Crystal, Symmetry, Case, Method, Remark, Result
Ba2ZnAl7, P-4m2, "neutral Ba vacancy, 40-atom cell", r2SCAN meta-GGA, -, mean outward shift of the defect site's first shell of neighbours -0.044 Å; largest shift of a host atom 0.070 Å
Ga₂InMg₉, "P4/mmm, no. 123", -, HLE17, -, density of states within about 0.4 eV of the Fermi level 0.393 states/eV per atom
GaMgN₃Sn, "Cc, no. 9", "neutral V_{Sn} center, supercell size: 36 atoms", HSE06 hybrid DFT, -, calculated gap between filled and empty levels 1.085 eV; net spin moment of the cell 4 μB; largest spin moment on one atom 0.697 μB
Ga8TeSe6S, P3m1, "neutral Ga vacancy (site 2 of 8), 48-atom cell, from the pure elements", rVV10, -, formation energy 2.14 eV
ordered CaRu₂BSn₁.₅Si₀.₅, "I4mm, no. 107", -, GGA-PBEsol, -, formation energy -0.40 eV/atom
S₆Y₅, "C2/m, no. 12", "neutral Hᵢ center, S-rich limit, 33-atom supercell", HSE06 hybrid DFT, doubtful: it includes the strain energy of another functional's geometry, formation energy 0.19 eV
CoIr₇, "Fm3̄m, no. 225", -, PBEsol+DMFT, -, largest lasting moment of a d shell in the paramagnet 0.717 μB; largest instantaneous moment of a d shell 1.569 μB
AuBr₃Cs₄, "Cmmm, no. 65", "neutral V_{Br} center (site 2 of 2), supercell size: 32 atoms", r2SCAN+D3(BJ)-ATM, -, net spin moment of the cell 1 μB; largest spin moment on one atom 0.022 μB
ordered InSe₀.₅S₀.₅, "Pmn2₁, no. 31", -, MACE-MPA-0+D3(BJ) (machine-learned potential), -, formation energy -0.55 eV/atom
hexagonal BiK₃ (0001), "P6₃/mmc, no. 194", t_film = 21.7 Å, HSE06 hybrid DFT, -, ionization potential 2.59 eV
AlFe₂Si, "Pm3̄m, no. 221", "neutral V_{Al} center (8-fold site), supercell size: 32 atoms", r2SCAN meta-GGA, -, mean outward shift of the defect site's first shell of neighbours -0.111 Å; largest shift of a host atom 0.111 Å
ordered GeS₀.₅Te₀.₅, "Cc, no. 9", "neutral Teᵢ center, 32-atom simulation cell, with respect to the elemental phases", GGA-PBEsol, -, formation energy 1.64 eV
NiPTi₂, "P2₁/m, no. 11", -, N12, -, volume 13.3 Å³/atom
Ba2SrAu6, P6/mmm, "(10-10) surface, 14.3 Å film", r2SCAN+SOC, -, work function 3.20 eV
BiInTe (010), "Pnma, no. 62", t_film = 4.4 Å, GGA-PBEsol, -, work function 4.93 eV
Al₅As₇In₂, "Cm, no. 8", "Si_{Al} center (site 2 of 5), sublattice concentration 1/15", r2SCAN meta-GGA, doubtful, substitution energy 2.14 eV